{"compound": "clean amorphous InGaZnO₄ after replacing O with 2 Br at 0.9 nm⁻²", "system": "recoil ejection of ZnBr from the surface, ZnBr with its bridging ligands kicked collectively along the outward normal, 2 Zn–O + 1 Zn–Br + 1 Br–Zn bonds to the surface, Zn depth 1.53 Å below the top atom, cell area 1.16 nm², 0 K", "method": "PBEsol on r2SCAN geometries", "remark": "not checked against measurements; a learned potential made the glass", "frozen-atom removal energy (to take neutral ZnBr far away with every atom frozen) [eV]": 6.41}
{"compound": "hydroxylated monoclinic HfO2(001), with 7.6 bridging OH per nm², then modified (OH replaced by Br: 5.7 per nm²)", "system": "recoil ejection of HfBr from the surface, HfBr with its bridging ligands kicked collectively along the outward normal, 4 Hf–O + 1 Hf–Br + 1 Br–Hf bonds to the surface, Hf depth 2.67 Å below the top atom, cell area 1.06 nm², 0 K", "method": "RPBE on r2SCAN geometries", "remark": "not checked against measurements", "frozen-atom removal energy (to take neutral HfBr far away with every atom frozen) [eV]": 16.21}
{"compound": "HF-modified H-Si(110) (originally one H on each top Si, 0.8 HF/nm² added)", "system": "recoil ejection of F from the surface, outward normal impulse on an outermost fluorine atom bound to 1 surface silicon atom, 1.25 nm² simulation cell at 0 K", "method": "r²SCAN", "remark": "this method missed its lab check on differences between elements' cohesive energies", "frozen-atom removal energy (to take neutral F far away with every atom frozen) [eV]": 6.07}
{"compound": "initially bare Cu(111), then modified (added O: 13.7 per nm²)", "system": "recoil ejection of O from the surface, kick along the outward normal to the O atom, which has 3 O-Cu bonds to the surface and is outermost, 0.66 nm² cell at 0 K", "method": "r²SCAN", "remark": "this method missed its lab check on differences between elements' cohesive energies", "frozen-atom removal energy (to take neutral O far away with every atom frozen) [eV]": 6.58}
{"compound": "siloxane-bridged (0001) face of α-quartz SiO₂, starting bare, with an added HF loading of 7.0 per nm²", "system": "recoil ejection of H2O from the surface, 1.44 nm² cell at 0 K, H₂O (no covalent bonds to the surface, O 0.60 Å under the highest atom) kicked as a whole along the outward normal", "method": "PBEsol on r2SCAN geometries", "remark": "not checked against measurements", "frozen-atom removal energy (to take neutral H2O far away with every atom frozen) [eV]": 0.82}